Compound & Space group & Method & Remark & Calculated Eg [eV] \\
\hline
NaTi₄O₈ & #2 & r²SCAN+U & - & 0.43 \\
C₁₀H₁₅NO₂S & #4 & hybrid DFT (HSE06) & - & 6.14 \\
Rb₆MoP₄ & #186 & hybrid DFT (HSE06) & - & 1.13 \\
Ag₅Sb & #38 & DFT (r2SCAN) & - & 0.00 \\
EuBi₃O₄Cl₄ & #25 & hybrid DFT (HSE06) & - & 2.03 \\
BaAgF6 & P-1 & hybrid DFT (HSE06) & - & 2.19 \\
TlCu6O8Br & Fm-3m & hybrid DFT (HSE06) & - & 0.00 \\
C₁₄H₆AgN₇O₃ & #8 & hybrid DFT (HSE06) & - & 2.82 \\
Mg₂PdBi & #51 & DFT (r2SCAN) & - & 0.00 \\
ScCo₄In & #216 & hybrid DFT (HSE06) & - & 0.00 \\
Ca2CoNb2O8 & C2/c & hybrid DFT (HSE06) & - & 3.95 \\
Sc₂AuZn₃ & #69 & DFT (r2SCAN) & - & 0.00 \\
VS₂Cl₂ & #12 & hybrid DFT (HSE06) & - & 2.49 \\
CaY₂Zr₃N₆ & #12 & hybrid DFT (HSE06) & - & 0.00 \\
AgScTe2 & P-3m1 & GW (G₀W₀@r²SCAN) & - & 1.05 \\
Au₄Zn₃Ga & #139 & DFT (r2SCAN) & - & 0.00 \\
NdAlH₆ & #166 & hybrid DFT (HSE06) & 4f levels left out & 3.00 \\
Ba8RhAu3 & C222 & DFT (r2SCAN) & - & 0.00 \\
MgNbOsAl & #216 & hybrid DFT (HSE06) & - & 0.78 \\
Rb₂KWS₄ & #82 & r²SCAN+rVV10 & - & 0.10 \\
AuInSe₂ & #5 & r²SCAN+rVV10 & - & 1.76 \\
Ba2AuZn3Al4 & P-4m2 & DFT (r2SCAN) & - & 0.00 \\
Ca2Y3Pt4 & P21/c & DFT (r2SCAN) & - & 0.00 \\
C₁₄H₉BrN₄O & #12 & hybrid DFT (HSE06) & - & 3.64 \\